DFT results

| Compound | Symmetry | Theory | Result |
|---|---|---|---|
| Th$_{2}$H$_{2}$TeSe$_{2}$ | R$\bar{3}$m | r²SCAN+rVV10 | depth of the monolayer valence band maximum below the vacuum level 7.03 eV; electron affinity (EA) of a single layer 4.37 eV; out-of-plane distance between a layer's outermost nuclei 7.94 Å; layer strain upon isolation from the bulk 0.0 %; basal spacing of the crystal 11.06 Å; shortest interlayer contact distance d$_{min}$ 3.92 Å |
| BiI$_{3}$ | P$\bar{3}$1m | r²SCAN+rVV10 | depth of the monolayer valence band maximum below the vacuum level 6.74 eV; electron affinity (EA) of a single layer 3.83 eV; out-of-plane distance between a layer's outermost nuclei 3.62 Å; layer strain upon isolation from the bulk 0.5 %; basal spacing of the crystal 7.00 Å; shortest interlayer contact distance d$_{min}$ 4.22 Å |
| ordered PtSe$_{0.5}$S$_{1.5}$ | C2/m | r²SCAN+rVV10 | depth of the monolayer valence band maximum below the vacuum level 6.38 eV; electron affinity (EA) of a single layer 4.56 eV; out-of-plane distance between a layer's outermost nuclei 2.93 Å; layer strain upon isolation from the bulk -0.2 %; basal spacing of the crystal 5.64 Å; shortest interlayer contact distance d$_{min}$ 3.56 Å |
| Eu$_{2}$TeBr$_{2}$ | R$\bar{3}$m | r²SCAN+rVV10 | depth of the monolayer valence band maximum below the vacuum level 4.00 eV; electron affinity (EA) of a single layer 3.46 eV; net magnetic moment of the monolayer 14 μB per formula unit; out-of-plane distance between a layer's outermost nuclei 6.95 Å; layer strain upon isolation from the bulk -0.2 %; basal spacing of the crystal 9.88 Å |
| Ba(OH)I·4H$_{2}$O | P$\bar{1}$ | r²SCAN+rVV10 | depth of the monolayer valence band maximum below the vacuum level 6.94 eV; electron affinity (EA) of a single layer 2.37 eV; out-of-plane distance between a layer's outermost nuclei 7.39 Å; basal spacing of the crystal 8.00 Å; shortest interlayer contact distance d$_{min}$ 2.59 Å |
| SrSn$_{2}$O$_{3}$ | Pcca | r²SCAN+rVV10 | depth of the monolayer valence band maximum below the vacuum level 5.84 eV; electron affinity (EA) of a single layer 2.89 eV; out-of-plane distance between a layer's outermost nuclei 5.55 Å; layer strain upon isolation from the bulk 0.0 %; basal spacing of the crystal 9.64 Å; shortest interlayer contact distance d$_{min}$ 4.30 Å |
| Pt2IrO6 | C2/m | r²SCAN+rVV10 | depth of the monolayer valence band maximum below the vacuum level 6.99 eV; electron affinity (EA) of a single layer 6.49 eV; out-of-plane distance between a layer's outermost nuclei 1.90 Å; basal spacing of the crystal 4.15 Å; shortest interlayer contact distance d$_{min}$ 2.91 Å |
| Cs2ThBr8 | C2/m | r²SCAN+rVV10 | depth of the monolayer valence band maximum below the vacuum level 7.32 eV; electron affinity (EA) of a single layer 4.64 eV; out-of-plane distance between a layer's outermost nuclei 3.85 Å; basal spacing of the crystal 5.50 Å; shortest interlayer contact distance d$_{min}$ 3.75 Å |
| ordered SnSe$_{0.5}$S$_{1.5}$ | R$\bar{3}$m | r²SCAN+rVV10 | depth of the monolayer valence band maximum below the vacuum level 6.81 eV; electron affinity (EA) of a single layer 5.22 eV; out-of-plane distance between a layer's outermost nuclei 3.25 Å; layer strain upon isolation from the bulk -0.2 %; basal spacing of the crystal 6.13 Å; shortest interlayer contact distance d$_{min}$ 3.74 Å |
| RaPb2I6 | C2/m | r²SCAN+rVV10 | depth of the monolayer valence band maximum below the vacuum level 6.76 eV; electron affinity (EA) of a single layer 3.57 eV; out-of-plane distance between a layer's outermost nuclei 3.90 Å; basal spacing of the crystal 6.92 Å; shortest interlayer contact distance d$_{min}$ 4.01 Å |
| SrBi2O4 | R-3m | r²SCAN+rVV10 | depth of the monolayer valence band maximum below the vacuum level 4.75 eV; electron affinity (EA) of a single layer 1.46 eV; out-of-plane distance between a layer's outermost nuclei 6.23 Å; layer strain upon isolation from the bulk -0.2 %; basal spacing of the crystal 9.81 Å; shortest interlayer contact distance d$_{min}$ 3.63 Å |
| GePTe | Pnna | r²SCAN+rVV10 | depth of the monolayer valence band maximum below the vacuum level 5.37 eV; electron affinity (EA) of a single layer 3.81 eV; out-of-plane distance between a layer's outermost nuclei 4.06 Å; basal spacing of the crystal 6.69 Å; shortest interlayer contact distance d$_{min}$ 3.74 Å |
| TiSnS4 | C2/m | r²SCAN+rVV10 | depth of the monolayer valence band maximum below the vacuum level 6.73 eV; electron affinity (EA) of a single layer 6.36 eV; out-of-plane distance between a layer's outermost nuclei 2.88 Å; layer strain upon isolation from the bulk 0.0 %; basal spacing of the crystal 5.85 Å; shortest interlayer contact distance d$_{min}$ 3.56 Å |
| ordered PtTe$_{0.5}$Se$_{1.5}$ | C2/m | r²SCAN+rVV10 | depth of the monolayer valence band maximum below the vacuum level 5.40 eV; electron affinity (EA) of a single layer 4.37 eV; out-of-plane distance between a layer's outermost nuclei 3.21 Å; layer strain upon isolation from the bulk -0.3 %; basal spacing of the crystal 5.94 Å; shortest interlayer contact distance d$_{min}$ 3.75 Å |
| MnSnI$_{4}$ | C2/m | r²SCAN+U+rVV10 | depth of the monolayer valence band maximum below the vacuum level 5.75 eV; electron affinity (EA) of a single layer 3.22 eV; out-of-plane distance between a layer's outermost nuclei 3.58 Å; layer strain upon isolation from the bulk 0.0 %; basal spacing of the crystal 6.90 Å; shortest interlayer contact distance d$_{min}$ 4.11 Å |
| ScPuBr$_{4}$ | P$\bar{1}$ | r²SCAN+rVV10 | depth of the monolayer valence band maximum below the vacuum level 3.91 eV; electron affinity (EA) of a single layer 3.72 eV; out-of-plane distance between a layer's outermost nuclei 3.84 Å; basal spacing of the crystal 6.59 Å; shortest interlayer contact distance d$_{min}$ 3.66 Å |